Formula	Space group	Method	Result
Cs₂Mn₃O₄	C2/c, no. 15	PBE+U	cell parameter a 16.31 angstrom; unit-cell parameter b 7.015 angstrom; unit-cell parameter c 6.029 angstrom; ∠(a, c) of the conventional cell 101.2 deg
Ga3AlP4	Cm	RPBE	calculated lowest direct bandgap 1.685 eV